Computed values

At the PBEsol level, a Pd_Ir center (next to 8 Ir and 4 Li) in LiIr3 (space group Imm2, no. 44) (doped with 3.7% palladium) shows an electronic density of states near the Fermi level (within about 0.4 eV) of 0.689 states/eV per atom.
According to PW91, a neutral Hf vacancy (next to 2 C and 4 N) in Hf5CN4 (space group I4/m) (30-atom cell) has an electronic density of states near the Fermi level (within about 0.4 eV) of 0.229 states/eV per atom.
At the PBEsol level, a V_N^× center in rock-salt ScN (supercell of 32 atoms) shows an electronic density of states near the Fermi level (within about 0.4 eV) of 0.147 states/eV per atom.
At the PBEsol level, Hf2Zr2CN3 (space group R-3m, no. 166) shows an electronic density of states near the Fermi level (within about 0.4 eV) of 0.278 states/eV per atom.
At the PBEsol level, a Cd_Mg center (site 3 of 3) in LiMg7 (space group P-6m2, no. 187) (doped at 1 in 21, biaxially strained by +0.5% in the (0001) plane) shows an electronic density of states near the Fermi level (within about 0.4 eV) of 0.376 states/eV per atom.
According to PBEsol, alpha-Sn has an electronic density of states near the Fermi level (within about 0.4 eV) of 0.088 states/eV per atom.
According to r²SCAN, Zr2TiN3 (space group I4/mmm) has an electronic density of states near the Fermi level (within about 0.4 eV) of 0.377 states/eV per atom.
According to LDA, NbMoSe4 (space group Pmma, no. 51) (remark: doubtful) has an electronic density of states near the Fermi level (within about 0.4 eV) of 0.494 states/eV per atom.
According to GFN1-xTB (tight binding), a Sb_Ge center in Ge-IV (doped with 6.25% antimony) has an electronic density of states near the Fermi level (within about 0.4 eV) of 0.310 states/eV per atom.
At the PBE level, PdNi2 (space group I4/mmm, no. 139) shows an electronic density of states near the Fermi level (within about 0.4 eV) of 1.484 states/eV per atom, a spin polarization near the Fermi level of -64.53 % and a maximum local spin moment of 0.746 Bohr magnetons.
At the LAK level, Hf3Ti3O (space group Cm, no. 8) shows an electronic density of states near the Fermi level (within about 0.4 eV) of 0.663 states/eV per atom.
At the vdW-DF level, a Hf_Cu center in Cu (space group Fm-3m, no. 225) (1 out of 27) shows an electronic density of states near the Fermi level (within about 0.4 eV) of 0.329 states/eV per atom.
At the r2SCAN+rVV10 level, TaWS4 (space group P1, no. 1) shows an electronic density of states near the Fermi level (within about 0.4 eV) of 0.374 states/eV per atom.
At the r²SCAN level, a Li_Pt center in L12 ScPt3 (doped with 16.7% lithium) (remark: doubtful) shows an electronic density of states near the Fermi level (within about 0.4 eV) of 0.301 states/eV per atom.
At the LDA level, a Si_i^× center in Y2Sc2Si3 (space group P-6m2, no. 187) (supercell of 28 atoms) shows an electronic density of states near the Fermi level (within about 0.4 eV) of 0.618 states/eV per atom.
At the PBE level, an Au_Ru center (next to 2 Pt, 4 Rh and 6 Ru) in Ru2RhPt (space group Pmm2, no. 25) (doped with 6.25% gold) shows an electronic density of states near the Fermi level (within about 0.4 eV) of 1.252 states/eV per atom.